Simulation summary

ErCoH6 (space group R-3m) was studied in TASK (remark: 4f levels left out), where its calculated excess of the least direct gap over the band gap in TASK equals 0.02 eV.
Within TASK, InSiPSe (space group P63mc) is found to have a calculated excess of the least direct gap over the band gap in TASK of 0.70 eV.
delafossite YCuO2 (space group R-3m) was studied in TASK, where its calculated excess of the least direct gap over the band gap in TASK equals 0.08 eV.
Within TASK, Ba2Zn2BrF7 (space group P21/m) is found to have a calculated excess of the least direct gap over the band gap in TASK of 0.04 eV.
BaTiO3 (space group Cmc21) was studied in TASK, where its calculated excess of the least direct gap over the band gap in TASK equals 0.00 eV.
Within TASK, zinc-blende GaAs (space group F-43m) is found to have a calculated excess of the least direct gap over the band gap in TASK of 0.00 eV.
Within TASK, CaCdO2 (space group R-3m) is found to have a calculated excess of the least direct gap over the band gap in TASK of 0.55 eV.
Within TASK, Li3BeGeP3 (space group Cm) is found to have a calculated excess of the least direct gap over the band gap in TASK of 0.00 eV.
Within TASK, tetragonal GeS2 (space group I-42d) is found to have a calculated excess of the least direct gap over the band gap in TASK of 0.26 eV.
Within TASK, GeSiAs2 (space group Cm) is found to have a calculated excess of the least direct gap over the band gap in TASK of 0.03 eV.
CdIn4Al2As4Se4 (space group I-4m2) was studied in TASK, where its calculated excess of the least direct gap over the band gap in TASK equals 0.00 eV.
Within TASK, Be2(NH3)B4N4F4 (space group P3) is found to have a calculated excess of the least direct gap over the band gap in TASK of 0.00 eV.
W2MoS6 (space group P63/mcm) was studied in TASK, where its calculated excess of the least direct gap over the band gap in TASK equals 0.00 eV.
Within TASK, MgZn3O4 (space group P-43m) is found to have a calculated excess of the least direct gap over the band gap in TASK of 0.00 eV.
Sn4O3S (space group R3) was studied in TASK, where its calculated excess of the least direct gap over the band gap in TASK equals 0.36 eV.
BeSiSb2 (space group I-42d) was studied in TASK, where its calculated excess of the least direct gap over the band gap in TASK equals 0.47 eV.
2H-MoS2 (space group P63/mmc) was studied in TASK, where its calculated excess of the least direct gap over the band gap in TASK equals 0.70 eV.
LaSeS (space group P21/c) was studied in TASK, where its calculated excess of the least direct gap over the band gap in TASK equals 1.06 eV.
Within TASK, MgHfO2 (space group R3m) is found to have a calculated excess of the least direct gap over the band gap in TASK of 1.29 eV.
InGaSeS2 (space group Cmc21) was studied in TASK, where its calculated excess of the least direct gap over the band gap in TASK equals 0.14 eV.
Ag2BeSnS4 (space group I-42m) was studied in TASK, where its calculated excess of the least direct gap over the band gap in TASK equals 0.00 eV.
Within TASK, La3Ti2Ge4N11 (space group Pc) is found to have a calculated excess of the least direct gap over the band gap in TASK of 0.10 eV.
Within TASK, Be2GaO2(BO3) (space group Imma) is found to have a calculated excess of the least direct gap over the band gap in TASK of 0.03 eV.
AgCuIn2S4 (space group Pc) was studied in TASK, where its calculated excess of the least direct gap over the band gap in TASK equals 0.00 eV.